First-principles data

Mo₂CoS₄ (C2/m), -2.25% (010) biaxial strain, out-of-plane dimension fixed | GGA-PBE | density of states within about 0.2 eV of the Fermi energy: 0.526 states/eV per atom | strain energy per atom: 15.99 meV/atom | ⟨σ_∥⟩ (tension positive): -7.557 GPa
PtCu₂Al₃ (P4/mmm) | r2SCAN meta-GGA | lattice parameter a: 3.102 angstrom | c: 8.425 angstrom | ρ_calc: 8.259 g/cm^3 | average nearest-neighbour interatomic distance: 2.596 angstrom | minimum distance from Pt to its nearest neighbors: 2.629 angstrom | maximum first-shell bond length around platinum: 3.102 angstrom
Ti₅C₂N₃ (R3̄m), (0001) in-plane biaxial strain of -3% | LDA (VWN) | calculated bandgap energy: 0.00 eV
RbOH (Cmcm), (001) in-plane biaxial strain of +2% | GGA-PBE | conduction-band effective mass: 0.49 m₀
Li₃As (P6₃/mmc) | RPBE+D3 | calculated E_g^dir: 2.011 eV
Ba2TiSnO6 (P4/mmm), +1% biaxial strain in the (110) plane | r2SCAN meta-GGA | strain perpendicular to the (110) plane: -0.660 %
wurtzite AlN (P63mc), -2% uniaxial strain along [0001] | GGA-PBEsol | conduction-band effective mass: 0.31 m₀
CaMg₂Bi₂ (P3̄m1), uniaxially strained by +0.5% along [11̄00] | r²SCAN0 | calculated E_g^dir: 2.057 eV
ZrOSe (I4̄m2), at the lattice parameters of ZrOS | GGA-PBEsol | calculated bandgap energy: 0.00 eV
MoNbSe4 (P-6m2) | GFN1-xTB (tight binding) | average volume per atom: 18.8 Å^3/atom
Sc₃AlN₄ (C2/m) | PET-OMat-S (machine-learned potential) | average volume per atom: 10.8 Å^3/atom
YSc₂Al₂N₅ (R3m) | GGA-PBEsol (remark: doubtful: the gap is so narrow that the bands may be crossed or inverted) | calculated bandgap energy: 0.10 eV
BaTiGe (P4/nmm), (001) in-plane biaxial strain of -1.6% | GGA-PBE | average volume per atom: 31.7 Å^3/atom
Sc4Te2Se (R-3m), -1% biaxial strain in the (0001) plane | GGA-PBEsol | strain perpendicular to the (0001) plane: 0.947 %
In₂Ga₃AlN₆ (P3m1) | SevenNet-l3i5 (machine-learned potential) | average volume per atom: 13.0 Å^3/atom
GeSi₂ (P3̄m1), uniaxially strained by -2.4% along [11̄00] | GFN1-xTB (tight binding) | lowest zone-centre optic mode frequency (negative when imaginary): 59.16 cm-1